DFT results

When the breaking of the silicon-silicon bond in Si(SiH3)2(OH)-SiH3 (a molecular model of silicon) by the HF2⁻ ion in water (associative pathway, 3 additional explicit waters, etchant concentration 1 mol/L) is calculated with r2SCAN-D4/SMD//B3LYP-D4 (remark: this method missed its lab check), the reactant-complex free energy at 25 °C, referenced to the free reactants is 12.3 kJ mol⁻¹, the G(TS1) − G(separated reactants) for Si–F formation at 25 °C is 53.7 kJ mol⁻¹, the relative free energy ΔG of the adduct IM1 at 25 °C (separated reactants taken as zero) is 44.3 kJ mol⁻¹, the G(INT2) − G(separated reactants) at 25 °C (bond broken, new group on the center) is 60.4 kJ mol⁻¹, the ΔG(TS3, 2 H transfers) vs. separated reactants at 25 °C is 61.4 kJ mol⁻¹ and the product-complex free energy at 25 °C, referenced to the free reactants is -77.9 kJ mol⁻¹.

When the aqueous cleavage of the Si-O bond of Si(OPO(OH)2)(OSiH3)2-OSiH3 (a cluster model of SiO2) by HF (associative pathway, 3 additional explicit waters, etchant concentration 1 mol/L) is calculated with PBE0-D3(BJ)/SMD//B3LYP-D4 (remark: this method missed its lab check), the reactant-complex free energy at 25 °C, referenced to the free reactants is -11.4 kJ mol⁻¹, the relative Gibbs energy of TS1 (Si-F bond forming and H transfer, 25 °C, separated reactants taken as zero) is 31.3 kJ mol⁻¹, the relative free energy ΔG of the adduct IM1 at 25 °C (separated reactants taken as zero) is 6.1 kJ mol⁻¹, the Gibbs free energy change from the isolated reactants to the second transition state (hydrogen transfer) at 25 °C is 18.1 kJ mol⁻¹, the Gibbs free energy of the second intermediate (adduct) relative to the separated reactants at 25 °C is 19.8 kJ mol⁻¹ and the relative Gibbs energy of TS3 (Si-O scission, 25 °C, separated reactants = 0) is 25.3 kJ mol⁻¹.

When germanium Ge-Ge bond oxidation (aqueous, oxidizer H2O2, cluster model GeH2F-GeH3) (explicit solvation by 3 extra waters, 1 molar etchant, oxidation in more than one elementary step) is calculated with ωB97M-V/SMD//B3LYP-D4 (remark: this method missed its lab check), the reactant-complex free energy at 25 °C, referenced to the free reactants is 25.6 kJ mol⁻¹, the ΔG(INT) vs. separated reactants (adduct, 25 °C) is 71.1 kJ mol⁻¹, the Gibbs energy of the second transition state relative to the separated reactants (2 Ge-O bonds form, Ge-Ge breaks and O-O breaks, 25 °C) is 130.6 kJ/mol and the product-complex free energy at 25 °C, referenced to the free reactants is -346.9 kJ mol⁻¹.

We ran PBE0-D3(BJ)/SMD//B3LYP-D4 on HCl-mediated In–O bond scission in the In2O3 model cluster InF2(H2O)-OIn(OH)2(H2O) in water (pathway with the new ligand coordinating to the metal first, 3 additional explicit waters, preformed etchant complex at 1 mol/L) (remark: this method missed its lab check; includes the metal's uptake of water; the metal may hold too few waters; forms with a further bridge, which can be much lower, were left out) and found that its reactant-complex free energy at 25 °C, referenced to the free reactants is -96.2 kJ mol⁻¹, its G(TS1) − G(separated reactants) for In–Cl formation at 25 °C is -53.5 kJ mol⁻¹, its ΔG(INT) relative to isolated reactants (bond unbroken, new metal-bound group other than H₂O, T = 25 °C) is -105.9 kJ mol⁻¹, its ΔG‡(TS2) with respect to the separated reactants for In–O bond scission at 25 °C is -62.7 kJ mol⁻¹ and its product-complex free energy at 25 °C, referenced to the free reactants is -81.3 kJ mol⁻¹.

When the aqueous oxidation of the Si-Si bond of SiH2(OH)-Si(SiH3)2GeH3 (a cluster model of SiGe) by peracetic acid (explicit solvation by 3 extra waters, 1 molar etchant, oxidation in more than one elementary step) is calculated with ωB97M-V/SMD//B3LYP-D4 (remark: this method missed its lab check), the reactant-complex free energy at 25 °C, referenced to the free reactants is 18.9 kJ mol⁻¹, the relative Gibbs energy of TS1 (Si-O bond forming and H transfer, 25 °C, separated reactants taken as zero) is 78.2 kJ mol⁻¹, the ΔG(INT) vs. separated reactants (adduct, 25 °C) is 67.3 kJ mol⁻¹, the Gibbs free energy change from the free reactants to the second transition state (Si–O bond forms as the Si–Si and O–O bonds break) at 25 °C is 79.4 kJ mol⁻¹ and the product-complex free energy at 25 °C, referenced to the free reactants is -487.7 kJ mol⁻¹.

We ran ωB97M-V/SMD//B3LYP-D4 on the aqueous cleavage of the Si-O bond of Si(OH)3-OAs(OH)2 (a cluster model of arsenic-doped oxide) by water (3 further explicit waters, in pure water, associative path) (remark: this method missed its lab check) and found that its reactant-complex free energy at 25 °C, referenced to the free reactants is 4.4 kJ mol⁻¹, its G(TS1) − G(separated reactants) for Si–O formation at 25 °C is 51.6 kJ mol⁻¹, its relative free energy ΔG of the adduct IM1 at 25 °C (separated reactants taken as zero) is 49.7 kJ mol⁻¹, its Gibbs free energy of the second intermediate (adduct) relative to the separated reactants at 25 °C is 79.5 kJ mol⁻¹, its TS3 free energy vs. free reactants (H transfer with Si-O bond rupture, 25 °C) is 80.5 kJ mol⁻¹ and its product-complex free energy at 25 °C, referenced to the free reactants is 13.6 kJ mol⁻¹.

We ran LC-ωPBE-D3(BJ)/SMD//B3LYP-D4 on H2SO4-mediated In–O bond scission in the In2O3 model cluster In(OH)2(H2O)-OIn(OH)2(H2O) in water (pathway with the new ligand coordinating to the metal first, 3 additional explicit waters, preformed etchant complex at 1 mol/L) (remark: this method missed its lab check; includes the metal's uptake of water; the metal may hold too few waters; forms with a further bridge, which can be much lower, were left out) and found that its reactant-complex free energy at 25 °C, referenced to the free reactants is -124.3 kJ mol⁻¹, its G(TS1) − G(separated reactants) for In–O formation at 25 °C is -109.5 kJ mol⁻¹, its Gibbs free energy at 25 °C of intermediate Int1 (after the metal binds a new ligand other than water, before bond cleavage) referenced to the infinitely separated reactants is -152.1 kJ mol⁻¹, its relative Gibbs energy of TS2 (2 H transfers, 25 °C, separated reactants = 0) is -110.9 kJ mol⁻¹, its relative Gibbs energy ΔG of INT2 (bond uncleaved, incoming non-water group bound to the metal, 25 °C, separated reactants as zero) is -112.8 kJ mol⁻¹ and its relative Gibbs energy of TS3 (In-O scission, 25 °C, separated reactants = 0) is -96.8 kJ mol⁻¹.

When the aqueous cleavage of the Si-Cl bond of Si(OSiH3)3-Cl (a cluster model of SiO2 with leftover Cl) by acid hydrolysis with H3O⁺ (associative pathway, 3 additional explicit waters, etchant concentration 1 mol/L) is calculated with LC-ωPBE-D3(BJ)/SMD//B3LYP-D4 (remark: this method missed its lab check; probably too high, as the hydronium must stay beside the bond), the reactant-complex free energy at 25 °C, referenced to the free reactants is 43.4 kJ mol⁻¹, the G(TS1) − G(separated reactants) for Si–O formation at 25 °C is 82.5 kJ mol⁻¹, the ΔG(INT) vs. separated reactants (adduct, 25 °C) is 77.3 kJ mol⁻¹, the Gibbs free energy of TS2 (Si–Cl bond cleavage with H transfer) relative to the separated reactants at 25 °C is 82.7 kJ mol⁻¹ and the product-complex free energy at 25 °C, referenced to the free reactants is 49.2 kJ mol⁻¹.

When the aqueous reaction Si(SiH3)3-OH + H3PO4 (Si–O cleavage, silicon cluster model) (reactants plus 3 explicit H2O, etchant conc. 1 M, direct non-adduct route) is calculated with ωB97M-V/SMD//B3LYP-D4 (remark: this method missed its lab check), the reactant-complex free energy at 25 °C, referenced to the free reactants is 19.9 kJ mol⁻¹, the Gibbs energy of the transition state relative to the separated reactants (Si-O forms, Si-O breaks and H transfer, 25 °C) is 57.4 kJ/mol and the product-complex free energy at 25 °C, referenced to the free reactants is 7.8 kJ mol⁻¹.

We ran PBE0-D3(BJ)/SMD//B3LYP-D4 on the aqueous cleavage of the Si-N bond of Si(OH)3-N(SiH3)2 (a cluster model of silicon nitride) by HF with H3O⁺ (3 further explicit waters, etchant at 1 mol/L, its parts already together, associative path) (remark: this method missed its lab check) and found that its reactant-complex free energy at 25 °C, referenced to the free reactants is 20.7 kJ mol⁻¹, its relative Gibbs free energy of TS1 (Si-F bond forming and 2 H transfers, 25 °C, separated reactants set to zero) is 60.2 kJ mol⁻¹, its ΔG(INT) vs. separated reactants (adduct, 25 °C) is 8.6 kJ mol⁻¹, its ΔG‡(TS2) with respect to the separated reactants for Si–N bond scission at 25 °C is 21.5 kJ mol⁻¹ and its product-complex free energy at 25 °C, referenced to the free reactants is -28.8 kJ mol⁻¹.

When aqueous Si–O hydrolysis (cluster: Si(OH)3-OSiH3, model for: SiO2, reagent: H2O, assisting species: NH3) (associative pathway, 3 additional explicit waters, etchant concentration 1 mol/L) is calculated with ωB97M-V/C-PCM//B3LYP-D4 (remark: this method missed its lab check), the reactant-complex free energy at 25 °C, referenced to the free reactants is 16.3 kJ mol⁻¹, the relative Gibbs energy of TS1 (Si-O bond forming and H transfer, 25 °C, separated reactants taken as zero) is 68.3 kJ mol⁻¹, the ΔG(INT) vs. separated reactants (adduct, 25 °C) is 45.0 kJ mol⁻¹, the ΔG‡(TS2) with respect to the separated reactants for Si–O bond scission at 25 °C is 65.3 kJ mol⁻¹ and the product-complex free energy at 25 °C, referenced to the free reactants is 26.6 kJ mol⁻¹.

We ran PBE0-D3(BJ)/SMD//B3LYP-D4 on NH3-mediated water attack that cleaves the Si–C bond of Si(OSiH3)3-CH3 (a molecular model of a low-κ organosilicate) in aqueous solution (associative pathway, 3 additional explicit waters, etchant concentration 1 mol/L) (remark: this method missed its lab check) and found that its reactant-complex free energy at 25 °C, referenced to the free reactants is 32.3 kJ mol⁻¹, its relative Gibbs energy of TS1 (Si-O bond forming and H transfer, 25 °C, separated reactants taken as zero) is 69.9 kJ mol⁻¹, its ΔG(INT) vs. separated reactants (adduct, 25 °C) is 59.3 kJ mol⁻¹, its Gibbs free energy of TS2 (Si–C bond cleavage with H transfer) relative to the separated reactants at 25 °C is 166.7 kJ mol⁻¹ and its product-complex free energy at 25 °C, referenced to the free reactants is -69.7 kJ mol⁻¹.

When the aqueous cleavage of the Si-H bond of Si(SiH3)3-H (a cluster model of silicon) by OH⁻ with N(CH3)4⁺ (with 3 extra water molecules treated explicitly, 1 mol L⁻¹ preassembled etchant, via an associative pathway) is calculated with r2SCAN-D4/SMD//B3LYP-D4 (remark: this method missed its lab check), the reactant-complex free energy at 25 °C, referenced to the free reactants is 27.4 kJ mol⁻¹, the G(TS1) − G(separated reactants) for Si–O formation at 25 °C is 52.5 kJ mol⁻¹, the relative free energy ΔG of the adduct IM1 at 25 °C (separated reactants taken as zero) is 33.8 kJ mol⁻¹, the G(INT2) − G(separated reactants) at 25 °C (bond broken, new group on the center) is 68.0 kJ mol⁻¹, the ΔG(TS3, 2 H transfers) vs. separated reactants at 25 °C is 62.3 kJ mol⁻¹ and the product-complex free energy at 25 °C, referenced to the free reactants is -59.4 kJ mol⁻¹.

When F⁻ attack on a Si(NH2)3-N(CH3)SiH3 cluster representing SiCN with Si–N bond rupture in aqueous medium (associative pathway, 3 additional explicit waters, etchant concentration 1 mol/L) is calculated with ωB97M-V/SMD//B3LYP-D4 (remark: this method missed its lab check), the reactant-complex free energy at 25 °C, referenced to the free reactants is 33.8 kJ mol⁻¹, the G(TS1) − G(separated reactants) for Si–F formation at 25 °C is 72.5 kJ mol⁻¹, the relative free energy ΔG of the adduct IM1 at 25 °C (separated reactants taken as zero) is 55.0 kJ mol⁻¹, the Gibbs free energy change from the isolated reactants to the second transition state (hydrogen transfer) at 25 °C is 78.7 kJ mol⁻¹, the Gibbs free energy of the second intermediate (adduct) relative to the separated reactants at 25 °C is 66.2 kJ mol⁻¹ and the relative Gibbs energy of TS3 (Si-N scission, 25 °C, separated reactants = 0) is 67.0 kJ mol⁻¹.

When aqueous Si-C bond scission in SiF3-CH3 (low-k OSG cluster model) by 2 HF (with 3 extra water molecules treated explicitly, 1 mol L⁻¹ preassembled etchant, via an associative pathway) is calculated with r2SCAN-D4/SMD//B3LYP-D4 (remark: this method missed its lab check), the reactant-complex free energy at 25 °C, referenced to the free reactants is 26.0 kJ mol⁻¹, the relative Gibbs energy of TS1 (Si-F bond forming and H transfer, 25 °C, separated reactants taken as zero) is 38.8 kJ mol⁻¹, the ΔG(INT) vs. separated reactants (adduct, 25 °C) is 30.4 kJ mol⁻¹, the Gibbs energy of the second transition state relative to the separated reactants (Si-F forms, Si-C breaks and H transfer, 25 °C) is 123.0 kJ/mol and the product-complex free energy at 25 °C, referenced to the free reactants is -94.1 kJ mol⁻¹.

When the reaction Ge(GeH3)3-GeH3 + OH⁻ (Ge-Ge cleavage, aqueous, Ge cluster model) (reactants plus 3 explicit H2O, etchant conc. 1 M, direct non-adduct route) is calculated with r2SCAN-D4/SMD//B3LYP-D4 (remark: this method missed its lab check), the reactant-complex free energy at 25 °C, referenced to the free reactants is 27.8 kJ mol⁻¹, the G_rel of TS1 (Ge-O formation, Ge-Ge scission, H transfer, T = 25 °C, isolated reactants as zero) is 91.1 kJ mol⁻¹, the intermediate free energy referenced to the free reactants (bond broken, entering group bonded to the centre, 25 °C) is 95.7 kJ mol⁻¹, the Gibbs free energy change from the isolated reactants to the second transition state (hydrogen transfer) at 25 °C is 105.0 kJ mol⁻¹ and the product-complex free energy at 25 °C, referenced to the free reactants is 43.2 kJ mol⁻¹.

When the aqueous cleavage of the Si-N bond of Si(NH2)F2-NH2 (a cluster model of silicon nitride) by F⁻ (3 further explicit waters, etchant at 1 mol/L, associative path) is calculated with ωB97M-V/C-PCM//B3LYP-D4 (remark: this method missed its lab check), the reactant-complex free energy at 25 °C, referenced to the free reactants is 42.8 kJ mol⁻¹, the G(TS1) − G(separated reactants) for Si–O formation at 25 °C is 43.3 kJ mol⁻¹, the relative free energy ΔG of the adduct IM1 at 25 °C (separated reactants taken as zero) is 31.7 kJ mol⁻¹, the relative Gibbs energy of TS2 (2 H transfers, 25 °C, separated reactants = 0) is 48.4 kJ mol⁻¹, the Gibbs free energy of the second intermediate (adduct) relative to the separated reactants at 25 °C is 20.3 kJ mol⁻¹ and the Gibbs energy of the third reaction intermediate (adduct) minus the summed Gibbs energies of the individual reactants at 25 °C is -11.2 kJ mol⁻¹.

We ran PBE0-D3(BJ)/SMD//B3LYP-D4 on the aqueous cleavage of the Si-O bond of Si(OPO(OH)2)(OSiH3)2-OSiH3 (a cluster model of SiO2) by OH⁻ (3 further explicit waters, etchant at 1 mol/L, associative path) (remark: this method missed its lab check) and found that its reactant-complex free energy at 25 °C, referenced to the free reactants is -80.9 kJ mol⁻¹, its relative Gibbs energy of TS1 (Si-O bond forming and H transfer, 25 °C, separated reactants taken as zero) is -47.0 kJ mol⁻¹, its ΔG(INT) vs. separated reactants (adduct, 25 °C) is -55.4 kJ mol⁻¹, its Gibbs free energy of TS2 (Si–O bond cleavage with H transfer) relative to the separated reactants at 25 °C is -37.2 kJ mol⁻¹ and its product-complex free energy at 25 °C, referenced to the free reactants is -83.6 kJ mol⁻¹.

We ran LC-ωPBE-D3(BJ)/SMD//B3LYP-D4 on Si–O bond cleavage by HCl in the low-k organosilicate cluster model Si(CH3)3-OSiH3 in aqueous solution (3 additional explicit water molecules, 1 M preassociated etchant, direct pathway without adduct formation) (remark: this method missed its lab check) and found that its reactant-complex free energy at 25 °C, referenced to the free reactants is 24.7 kJ mol⁻¹, its free energy of activation for Si–Cl bond formation with Si–O bond cleavage and 2 hydrogen transfers at 25 °C, measured from the isolated reactants is 91.7 kJ mol⁻¹ and its product-complex free energy at 25 °C, referenced to the free reactants is 44.2 kJ mol⁻¹.

When the aqueous cleavage of the Si-H bond of Si-H on the dimer of a nine-atom cage cut from Si(100) and capped with H (a cluster model of silicon) by HF (reactants plus 3 explicit H2O, etchant conc. 1 M, direct non-adduct route) is calculated with ωB97M-V/SMD//B3LYP-D4 (remark: this method missed its lab check), the reactant-complex free energy at 25 °C, referenced to the free reactants is 27.9 kJ mol⁻¹, the Gibbs free energy of activation for Si–F bond formation, Si–H bond cleavage and 3 H transfers at 25 °C relative to the separated reactants is 122.2 kJ mol⁻¹ and the product-complex free energy at 25 °C, referenced to the free reactants is -22.8 kJ mol⁻¹.

When aqueous Si–N hydrolysis (cluster: Si(OH)3-N(CH3)2, model for: SiCN, reagent: H2O, assisting species: H3PO4) (associative pathway, 3 additional explicit waters, etchant concentration 1 mol/L) is calculated with LC-ωPBE-D3(BJ)/SMD//B3LYP-D4 (remark: this method missed its lab check), the reactant-complex free energy at 25 °C, referenced to the free reactants is -24.0 kJ mol⁻¹, the G(TS1) − G(separated reactants) for Si–O formation at 25 °C is -6.0 kJ mol⁻¹, the relative free energy ΔG of the adduct IM1 at 25 °C (separated reactants taken as zero) is -13.1 kJ mol⁻¹, the Gibbs free energy of the second intermediate (adduct) relative to the separated reactants at 25 °C is -17.7 kJ mol⁻¹, the TS3 free energy vs. free reactants (H transfer with Si-N bond rupture, 25 °C) is -0.5 kJ mol⁻¹ and the product-complex free energy at 25 °C, referenced to the free reactants is -100.8 kJ mol⁻¹.

When the aqueous cleavage of the Si-Sn bond of SiH3-SnH3 (a cluster model of SiGeSn) by OH⁻ (3 further explicit waters, etchant at 1 mol/L, associative path) is calculated with ωB97M-V/C-PCM//B3LYP-D4 (remark: this method missed its lab check), the reactant-complex free energy at 25 °C, referenced to the free reactants is 44.1 kJ mol⁻¹, the G(TS1) − G(separated reactants) for Si–O formation at 25 °C is 44.7 kJ mol⁻¹, the relative free energy ΔG of the adduct IM1 at 25 °C (separated reactants taken as zero) is 31.3 kJ mol⁻¹, the ΔG‡(TS2) with respect to the separated reactants for Si–Sn bond scission at 25 °C is 33.2 kJ mol⁻¹, the G(INT2) − G(separated reactants) at 25 °C (bond broken, new group on the center) is -36.0 kJ mol⁻¹ and the TS3 free energy referenced to the free reactants (H transfer, 25 °C) is -2.2 kJ mol⁻¹.

We ran ωB97M-V/SMD//B3LYP-D4 on the aqueous cleavage of the Ge-Si bond of GeH(OH)2-SiH3 (a cluster model of SiGe) by OH⁻ (3 further explicit waters, etchant at 1 mol/L, associative path) (remark: this method missed its lab check) and found that its reactant-complex free energy at 25 °C, referenced to the free reactants is 17.6 kJ mol⁻¹, its relative Gibbs energy of TS1 (Ge-O bond forming and H transfer, 25 °C, separated reactants taken as zero) is 32.0 kJ mol⁻¹, its relative free energy ΔG of the adduct IM1 at 25 °C (separated reactants taken as zero) is 22.9 kJ mol⁻¹, its ΔG‡(TS2) with respect to the separated reactants for Ge–Si bond scission at 25 °C is 79.2 kJ mol⁻¹, its G(INT2) − G(separated reactants) at 25 °C (bond broken, new group on the center) is 67.6 kJ mol⁻¹ and its TS3 free energy referenced to the free reactants (H transfer, 25 °C) is 78.7 kJ mol⁻¹.

We ran ωB97M-V/C-PCM//B3LYP-D4 on the aqueous cleavage of the Si-O bond of Si(OH)3-OCH3 (a cluster model of deposited SiO2) by HF2⁻ (associative pathway, 3 additional explicit waters, etchant concentration 1 mol/L) (remark: this method missed its lab check) and found that its reactant-complex free energy at 25 °C, referenced to the free reactants is 5.7 kJ mol⁻¹, its relative Gibbs energy of TS1 (Si-F bond forming and H transfer, 25 °C, separated reactants taken as zero) is 41.8 kJ mol⁻¹, its relative free energy ΔG of the adduct IM1 at 25 °C (separated reactants taken as zero) is 25.4 kJ mol⁻¹, its Gibbs free energy change from the isolated reactants to the second transition state (hydrogen transfer) at 25 °C is 57.0 kJ mol⁻¹, its Gibbs free energy of the second intermediate (adduct) relative to the separated reactants at 25 °C is 22.0 kJ mol⁻¹ and its relative Gibbs energy of TS3 (Si-O scission, 25 °C, separated reactants = 0) is 23.1 kJ mol⁻¹.

When the aqueous oxidation of the Ge-Si bond of Ge(SiH3)(OH)2-SiH3 (a cluster model of SiGe) by H2O2 with H3O⁺ (3 further explicit waters, etchant at 1 mol/L, its parts already together, multistep oxidation) is calculated with ωB97M-V/SMD//B3LYP-D4 (remark: this method missed its lab check), the reactant-complex free energy at 25 °C, referenced to the free reactants is 5.6 kJ mol⁻¹, the Gibbs free energy of the first intermediate (bond intact) relative to the separated reactants at 25 °C is 70.4 kJ mol⁻¹, the ΔG‡(TS2) with respect to the separated reactants for Ge–Si bond scission at 25 °C is 82.9 kJ mol⁻¹, the Gibbs free energy of the second intermediate (bond cleaved, nothing in its place) relative to the separated reactants at 25 °C is -1.4 kJ mol⁻¹, the Gibbs energy of the third transition state relative to the separated reactants (Ge-O forms, O-O breaks and 2 H transfers, 25 °C) is 58.4 kJ/mol and the product-complex free energy at 25 °C, referenced to the free reactants is -452.0 kJ mol⁻¹.

When the aqueous cleavage of the Si-N bond of Si(NHSiH3)2(NH2)-NH2 (a cluster model of silicon nitride) by acid hydrolysis with H3O⁺ (3 further explicit waters, etchant at 1 mol/L, associative path) is calculated with PBE0-D3(BJ)/SMD//B3LYP-D4 (remark: this method missed its lab check), the reactant-complex free energy at 25 °C, referenced to the free reactants is -23.8 kJ mol⁻¹, the relative free energy ΔG of the adduct IM1 at 25 °C (separated reactants taken as zero) is -14.5 kJ mol⁻¹, the Gibbs free energy of the second intermediate (adduct) relative to the separated reactants at 25 °C is -9.7 kJ mol⁻¹, the ΔG(TS3, 2 H transfers) vs. separated reactants at 25 °C is -9.8 kJ mol⁻¹, the Gibbs energy of the third reaction intermediate (adduct) minus the summed Gibbs energies of the individual reactants at 25 °C is -56.5 kJ mol⁻¹ and the TS4 Gibbs energy ΔG referenced to the separate reactants at 25 °C (Si–N bond rupture) is -40.8 kJ mol⁻¹.

When N(CH3)4⁺-assisted Si–O cleavage by aqueous OH⁻ in the Si(OH)F2-OSiH3 model of SiO2 (with 3 extra water molecules treated explicitly, 1 mol L⁻¹ preassembled etchant, via an associative pathway) is calculated with r2SCAN-D4/SMD//B3LYP-D4 (remark: this method missed its lab check), the reactant-complex free energy at 25 °C, referenced to the free reactants is -43.5 kJ mol⁻¹, the relative Gibbs free energy of TS1 (Si-O bond forming and 2 H transfers, 25 °C, separated reactants set to zero) is 6.0 kJ mol⁻¹, the ΔG(INT) vs. separated reactants (adduct, 25 °C) is -57.0 kJ mol⁻¹, the ΔG‡(TS2) with respect to the separated reactants for Si–O bond scission at 25 °C is -10.6 kJ mol⁻¹ and the product-complex free energy at 25 °C, referenced to the free reactants is -42.3 kJ mol⁻¹.

We ran LC-ωPBE-D3(BJ)/SMD//B3LYP-D4 on the scission of the Si-N bond of Si(NH2)2(OH)-NHSiH3 (a Si3N4 model cluster) by OH⁻ in aqueous solution (associative pathway, 3 additional explicit waters, etchant concentration 1 mol/L) (remark: this method missed its lab check) and found that its reactant-complex free energy at 25 °C, referenced to the free reactants is -1.0 kJ mol⁻¹, its G(TS1) − G(separated reactants) for Si–O formation at 25 °C is 59.1 kJ mol⁻¹, its relative free energy ΔG of the adduct IM1 at 25 °C (separated reactants taken as zero) is 25.4 kJ mol⁻¹, its Gibbs free energy change from the isolated reactants to the second transition state (hydrogen transfer) at 25 °C is 57.8 kJ mol⁻¹, its Gibbs free energy of the second intermediate (adduct) relative to the separated reactants at 25 °C is 57.9 kJ mol⁻¹ and its product-complex free energy at 25 °C, referenced to the free reactants is -16.3 kJ mol⁻¹.

When the aqueous cleavage of the Ga-N bond of Ga(OH)2(H2O)-NHGa(OH)2(H2O) (a cluster model of GaN) by NH2OH (by its O) (3 further explicit waters, etchant at 1 mol/L, a path on which the metal first binds the new group) is calculated with PBE0-D3(BJ)/SMD//B3LYP-D4 (remark: this method missed its lab check; includes the metal's uptake of water; the metal may hold too few waters; forms with a further bridge, which can be much lower, were left out), the reactant-complex free energy at 25 °C, referenced to the free reactants is -23.6 kJ mol⁻¹, the G(TS1) − G(separated reactants) for Ga–O formation at 25 °C is 23.9 kJ mol⁻¹, the ΔG(INT) relative to isolated reactants (bond unbroken, new metal-bound group other than H₂O, T = 25 °C) is -9.6 kJ mol⁻¹, the ΔG‡(TS2) with respect to the separated reactants for Ga–N bond scission at 25 °C is 43.1 kJ mol⁻¹ and the product-complex free energy at 25 °C, referenced to the free reactants is -33.0 kJ mol⁻¹.

We ran LC-ωPBE-D3(BJ)/SMD//B3LYP-D4 on the aqueous cleavage of the Si-C bond of Si(OH)3-C≡CH (a cluster model of a low-k film, as made or after a plasma) by OH⁻ (associative pathway, 3 additional explicit waters, etchant concentration 1 mol/L) (remark: this method missed its lab check) and found that its reactant-complex free energy at 25 °C, referenced to the free reactants is -16.0 kJ mol⁻¹, its relative Gibbs energy of TS1 (Si-O bond forming and H transfer, 25 °C, separated reactants taken as zero) is 41.9 kJ mol⁻¹, its ΔG(INT) vs. separated reactants (adduct, 25 °C) is 3.1 kJ mol⁻¹, its Gibbs free energy of TS2 (Si–C bond cleavage with H transfer) relative to the separated reactants at 25 °C is 30.9 kJ mol⁻¹ and its product-complex free energy at 25 °C, referenced to the free reactants is -63.3 kJ mol⁻¹.

We ran ωB97M-V/C-PCM//B3LYP-D4 on the aqueous cleavage of the Ge-O bond of Ge(OH)3-OSiH3 (a cluster model of SiGe's oxide) by H2O2 (keeping its O-O bond) (3 further explicit waters, etchant at 1 mol/L, associative path) (remark: this method missed its lab check) and found that its reactant-complex free energy at 25 °C, referenced to the free reactants is 20.5 kJ mol⁻¹, its relative Gibbs energy of TS1 (Ge-O bond forming and H transfer, 25 °C, separated reactants taken as zero) is 49.4 kJ mol⁻¹, its ΔG(INT) vs. separated reactants (adduct, 25 °C) is 45.8 kJ mol⁻¹, its Gibbs free energy of TS2 (Ge–O bond cleavage with H transfer) relative to the separated reactants at 25 °C is 74.4 kJ mol⁻¹ and its product-complex free energy at 25 °C, referenced to the free reactants is 42.2 kJ mol⁻¹.

When oxidative attack by aqueous H2O2 on the Ge–H bond of the Ge model cluster GeH(GeH3)2-H (1 further explicit water, etchant at 1 mol/L, one-step oxidation) is calculated with ωB97M-V/SMD//B3LYP-D4 (remark: this method missed its lab check), the reactant-complex free energy at 25 °C, referenced to the free reactants is 28.4 kJ mol⁻¹ and the product-complex free energy at 25 °C, referenced to the free reactants is -336.2 kJ mol⁻¹.